Calculated properties

PET-OMAD-S (machine-learned potential) gives orthorhombic Rh-Au compound Rh<sub>3</sub>Au [Cmmm, no. 65] (remark: without LO-TO splitting) an ω<sub>max</sub>(Γ) of 238 cm⁻¹.